[r²SCAN+rVV10] brookite TiO2 with 3 Si for Ti in 8 formula units, one quasi-random cell, stress-free, space group P1 (remark: not checked against measurements; the brookite cell's phonons weren't tested): smallest lattice constant = 4.965 Å, second-largest lattice parameter = 5.238 Å, lattice constant along the longest crystallographic axis = 8.884 Å, formula-unit volume = 28.88 Å3, largest displacement magnitude u_max from ideal positions = 0.21 Å
[r²SCAN+rVV10] α-PbO2 form of TiO2 co-doped on the Ti sublattice with 1 Al and 1 Sb per 8 formula units, most stable of the configurations tested, unstressed, C2 space group (remark: not checked against measurements; the α-PbO2-type cell's phonons weren't tested): smallest lattice constant = 4.516 Å, second-largest lattice parameter = 4.899 Å, lattice constant along the longest crystallographic axis = 5.489 Å, formula-unit volume = 30.36 Å3, largest displacement magnitude u_max from ideal positions = 0.09 Å